First-principles data

crystal	case	method	remark	result
Li on Cu's site in amorphous Cu50Ta50	mean over sites	DFT-r2SCAN	not checked against measurements; a learned potential made the glass; only 2 sites gave a value; sites were chosen for an easy hop of the host's atom	vacancy binding energy, E$_b$, with a neighbouring Cu vacancy (positive if attractive) 0.01 eV
Si(100)(2×1) with two H atoms per dimer (one on each Si)	etch step (*Si)2(*SiH)Si• + BCl3(g) → (*Si)2(*SiH)SiCl + BCl2(g) (the dangling bond taking Cl from BCl3), 1.18 nm² surface cell	r2SCAN+rVV10	-	d(Si–Cl) of the new bond in the product 2.08 Å
4H-SiC (P63mc) with Mn on 6.25% of the Si sites (3.0×10²¹ cm⁻³)	periodic array of neutral dopants, site beside 4 C (quasi-cubic), at the undoped r2SCAN lattice, site symmetry 3m, no spin-orbit coupling	TASK on r2SCAN geometries	not checked against measurements; another form is close in energy, and other methods may prefer it	mean position of the majority-spin Mn d level within the valence band, referenced to E$_v$ -0.84 eV; bottom of the majority-spin Mn d level in the valence band (above the valence band edge) -1.45 eV; maximum energy of the majority-spin Mn d level in the valence band, relative to the valence band maximum -0.19 eV; occupation of the majority-spin Mn d level in the valence band 100 %; share on Mn of the majority-spin Mn d level in the valence band 33 %
rutile GeO$_2$	Cr incorporated on the Ge sublattice (CrGe), lowest formation energy configuration for each q	DD-r2SCAN	the supercell may bias an open shell's anisotropy; not checked against measurements	dΔE_f/dε for (001) in-plane biaxial strain (positive in tension), q = +1, ε$_F$ = 0 at the VBM 6 meV/%; strain coefficient of the formation energy for uniaxial stress along [100], tension positive, charge state q = +1, E$_F$ = VBM 1 meV/%